First-principles data

With r²SCAN, we obtain for Ca3LaO4 [R-3m] a magnetic moment of 0.00 Bohr magnetons per atom.

Calculations on CoAlB₂O₆ [P2/c] with r²SCAN yield a magnetic moment of 0.00 Bohr magnetons per atom.

Calculations on CuAu-ordered In₀.₅Ga₀.₅P with HSE06 yield a magnetic moment of 0.00 Bohr magnetons per atom.

Calculations on BaV2O6 [Pbam] with r²SCAN+rVV10 yield a magnetic moment of 0.00 Bohr magnetons per atom.

With r²SCAN+rVV10, we obtain for W₂LiO₄I₂Br₃ [P-1] a magnetic moment of 0.00 Bohr magnetons per atom.

Calculations on Au₃Pt₉Zr₉Y₃Sb₁₆ [R3] with r²SCAN yield a magnetic moment of 0.00 Bohr magnetons per atom.

Calculations on pyrochlore Ir₂La₂O₇ with r²SCAN (remark: the magnetic order is undecided) yield a magnetic moment of 0.00 Bohr magnetons per atom.

With r²SCAN, we obtain for Al₁₀Si₂P₇ [I-4m2] a magnetic moment of 0.00 Bohr magnetons per atom.

With r²SCAN+rVV10, we obtain for Sr2Pr3As4Br [R-3m] (remark: 4f moments left out) a magnetic moment of 0.00 Bohr magnetons per atom.

With r²SCAN, we obtain for Ti₃Li₂Sb₃ [P6₃/mcm] a magnetic moment of 0.00 Bohr magnetons per atom.

With HSE06, we obtain for Hf₃PbO₈ [Immm] a magnetic moment of 0.00 Bohr magnetons per atom.

With r²SCAN, we obtain for Sn₃Mn₈Ca₄Na₄Sb₅ [Pmm2] a magnetic moment of 0.00 Bohr magnetons per atom.